* Ti2PdSi2 in P4/mbm, No. 127, neutral Si-site vacancy (VSi), cell size N_atoms = 30: DFT-LDA density of states within about 0.4 eV of the Fermi level 0.712 states/eV per atom
* Ta3W2Fe in P4/mmm: r²SCAN density of states within about 0.4 eV of the Fermi level 0.655 states/eV per atom, spin polarisation near the Fermi level 19.37 %, largest spin moment on one atom 1.705 μB